DFT results

crystal & space group & case & method & result & lab value \\
\hline
cubic AgTe3 & No. 229 & - & DFT (PBE) & lowest q = 0 optical phonon frequency ν_opt (minus sign if imaginary) 53.60 cm^-1 & - \\
hexagonal SbBN2 & No. 187 & - & DFT-LDA & lowest q = 0 optical phonon frequency ν_opt (minus sign if imaginary) -434.8 cm^-1 & - \\
cubic Mg2TlIn & No. 216 & - & DFT (PBE) & lowest q = 0 optical phonon frequency ν_opt (minus sign if imaginary) 72.66 cm^-1 & - \\
orthorhombic Ga6AlSb7 & No. 44 & - & MACE-MPA-0 (machine-learned potential) & lowest q = 0 optical phonon frequency ν_opt (minus sign if imaginary) 35.03 cm^-1 & - \\
tetragonal HfO2 & No. 137 & -3% biaxial strain parallel to (110) & DFT (PBE) & lowest q = 0 optical phonon frequency ν_opt (minus sign if imaginary) 99.19 cm^-1; average high-frequency dielectric constant 5.093 & unstrained HfO2 (phase not stated): electronic permittivity = 4 (refractive index squared) \\
tetragonal TiO2 & No. 137 & constrained to the HfO2 lattice & DFT (PBE) & lowest q = 0 optical phonon frequency ν_opt (minus sign if imaginary) -135.6 cm^-1 & - \\
tetragonal ordered YSc0.5In0.5N2 & No. 119 & +1.5% biaxial strain parallel to (001) & DFT (PBE) & lowest q = 0 optical phonon frequency ν_opt (minus sign if imaginary) -113.7 cm^-1 & - \\
monoclinic PtNi3Ge2Si2 & No. 6 & - & PET-OMat-S (machine-learned potential) & lowest q = 0 optical phonon frequency ν_opt (minus sign if imaginary) 93.21 cm^-1 & - \\
trigonal ordered Cd0.5Hg0.5Te & No. 156 & -1% biaxial strain parallel to (0001) & Stillinger-Weber (force field) & lowest q = 0 optical phonon frequency ν_opt (minus sign if imaginary) 45.38 cm^-1 & - \\
hexagonal WSTe & No. 187 & - & rVV10 & lowest q = 0 optical phonon frequency ν_opt (minus sign if imaginary) 22.80 cm^-1 & - \\
6H-Ba4Ta2O9 & No. 176 & +2.4% (0001) biaxial strain, out-of-plane dimension fixed & PET-OMAD-S (machine-learned potential) & lowest q = 0 optical phonon frequency ν_opt (minus sign if imaginary) 35.58 cm^-1 & - \\
TiAl & P-6m2 & -2% biaxial strain in the (0001) plane & MACE-MPA-0 (machine-learned potential) & lowest q = 0 optical phonon frequency ν_opt (minus sign if imaginary) 158.2 cm^-1 & - \\
wurtzite InSb & No. 186 & - & MACE-MPA-0+D3(BJ) (machine-learned potential) & lowest q = 0 optical phonon frequency ν_opt (minus sign if imaginary) 32.20 cm^-1 & - \\
cubic perovskite PbTiO3 & - & - & DFT (PBE) & lowest q = 0 optical phonon frequency ν_opt (minus sign if imaginary) -183.5 cm^-1; average high-frequency dielectric constant 8.545; n_avg (long-wavelength limit, mean over directions) 2.923; birefringence Δn (ne − no) 0.000 & PbTiO3 (P4mm): electronic permittivity = 7 (300 K); PbTiO3 (tetragonal, P4mm): refractive index = 2.75 (at 589 nm) \\
tetragonal Pb3S2Se & No. 139 & - & DFT-LDA & lowest q = 0 optical phonon frequency ν_opt (minus sign if imaginary) 24.73 cm^-1 & - \\
trigonal Al6PAs2Sb3 & No. 156 & - & DFT (PBEsol) & lowest q = 0 optical phonon frequency ν_opt (minus sign if imaginary) 35.37 cm^-1 & - \\